corundum (alumina), Al-site Sn, N↑ − N↓ equivalent to 0 μB at q = +1 and 1 μB at q = 0 by DD-r2SCAN (remark: one charge is never the lowest (negative U); such values missed their lab check) → vertical emission energy if radiative (electron capture at charge +1) 0.98 eV, vertical photoionization energy (electron release from charge 0) 4.91 eV, vertical emission energy if radiative (hole capture at charge 0) 5.24 eV, vertical photoionization energy (hole release from charge +1) 9.17 eV
fluorite calcium fluoride, Ca-site Na, N↑ − N↓ equivalent to 2 μB at q = +1 and 1 μB at q = 0 by DD-r2SCAN (remark: such values missed their lab check) → vertical emission energy if radiative (electron capture at charge +1) 6.24 eV, vertical photoionization energy (electron release from charge 0) 12.62 eV, vertical emission energy if radiative (hole capture at charge 0) 0.14 eV, vertical photoionization energy (hole release from charge +1) 6.52 eV
bixbyite indium oxide in No. 206, O-site N, N↑ − N↓ equivalent to 1 μB at q = 0 and 0 μB at q = -1 by HSE06 hybrid DFT (remark: the host also self-traps holes; such energies were too low in their lab check) → vertical emission energy if radiative (hole capture at charge -1) 1.00 eV
IGZO in No. 10, Ga-on-Zn antisite paired with a Zn-on-Ga antisite, no cation disorder, net spin moment 1 μB in charge state +1 and 0 μB in charge state 0, charge state +1 being a metastable configuration by DD-r2SCAN (remark: such values missed their lab check) → vertical emission energy if radiative (electron capture at charge +1) 2.01 eV, vertical photoionization energy (hole release from charge +1) 2.07 eV
m-hafnium oxide, Hf-site Ba paired with Hf-site Ta, N↑ − N↓ equivalent to 1 μB at q = -2 and 2 μB at q = -3 by HISS (remark: the spin is unsure; the pair isn't bound at some charges; the host also self-traps holes; such values missed their lab check) → vertical emission energy if radiative (hole capture at charge -3) 5.43 eV
HZO in No. 7, Hf-site Si, N↑ − N↓ equivalent to 1 μB at q = -1 and 0 μB at q = -2 by HISS (remark: the host also self-traps holes; such values missed their lab check) → vertical emission energy if radiative (hole capture at charge -2) 4.30 eV
monoclinic zirconia, Zr-site La, N↑ − N↓ equivalent to 1 μB at q = 0 and 0 μB at q = -1 by r2SCAN meta-GGA (remark: the same atoms are lower as another defect; such energies were too low in their lab check) → vertical emission energy if radiative (electron capture at charge 0) 2.78 eV
zinc-blende ZnTe, Zn-site Sb, N↑ − N↓ equivalent to 1 μB at q = 0 and 0 μB at q = -1 by HISS (remark: such values missed their lab check) → vertical emission energy if radiative (electron capture at charge 0) 0.35 eV, vertical photoionization energy (electron release from charge -1) 1.64 eV, vertical emission energy if radiative (hole capture at charge -1) 1.00 eV, vertical photoionization energy (hole release from charge 0) 2.28 eV